DFT results

PET-OMAD-S (machine-learned potential) gives Al4N3As (R-3m) a lowest zone-center optical phonon frequency (negative if imaginary) of 41.46 1/cm. MS1 gives TiSi3C4 (Pmm2) (+0.5% biaxial strain in the (001) plane) a calculated bandgap energy of 1.6 eV. PET-MAD-S 1.6 (machine-learned potential) predicts that In4As2PSb (I-4) (ε_biax = +2% in the (001) plane) (remark: without LO-TO splitting) has an ω_max(Γ) of 286 1/cm. PBEsol gives Y6As2PSb3 (C2/m) a crystal density of 5.804 g/cm^3, an avg. NN distance rNN of 2.898 Å, a unit cell dimension a of 7.193 Å, a lattice parameter b of 12.45 Å, a cell length c of 7.300 Å and a cell angle beta (conventional cell) of 109.2 °. LDA gives A15 trichromium silicide a DOS near EF (about ±0.4 eV) of 0.672 states/eV per atom. r2SCAN predicts that Ti4Pt (R-3m) has a formation enthalpy of -0.5 eV/atom. r2SCAN gives W2TiSi2C5 (R3m) (+1% uniaxial strain along [0001]) an atomic volume of 12 Å³ per atom. PBEsol+D3 predicts that LiSrAs (P-6m2) has an average electron effective mass of 0.79 m0.